Formula  Space group  System  Theory  Remark  Result
NiAlPr2O6  #148  -  HSE06  doubtful: the run may have ended in a false, metastable or unconverged electronic or spin state  largest spin moment on one atom 1.681 μB
α-WO3  #130  uniaxial [110] strain of +1.5%  r2SCAN  without LO-TO splitting  top optical phonon 1076 cm-1